First-principles data

Ca₂Sn₃O₈ (space group #12)
functional: r2SCAN meta-GGA
mean distance from Ca to its 6 nearest neighbours: 2.403 Å

SrCaCd4O6 (space group C2)
functional: HSE06 hybrid DFT
mean distance from Ca to its 6 nearest neighbours: 2.386 Å
mean distance from Cd to its 6 nearest neighbours: 2.380 Å

Ca2Ti2SnO8 (space group C2/m)
functional: HSE06 hybrid DFT
mean distance from Ca to its 6 nearest neighbours: 2.372 Å

BaSr₃Ca₂O₆ (space group #12)
functional: r2SCAN meta-GGA
mean distance from Ca to its 6 nearest neighbours: 2.504 Å
mean distance from Ba to its 6 nearest neighbours: 2.672 Å

SrCaSn₄Se₆ (space group #12)
functional: r2SCAN meta-GGA
mean distance from Ca to its 6 nearest neighbours: 2.976 Å
mean distance from Sr to its 6 nearest neighbours: 3.105 Å